| Formula | System | Theory | Remark | Mean F-Cu ICOHP for added fluorine bonded to 3 Cu [eV] | Mean fluorine–copper bond order (ICOBI) for added fluorine bound to 3 Cu |
|---|---|---|---|---|---|
| initially clean Cu(111) after adsorption of 27.3 F atoms per nm² | surface unit cell of 0.66 nm² | r2SCAN+rVV10 | a rebuilt layer, which a real surface needn't reach; from a provisional projection | -1.38 | 0.16 |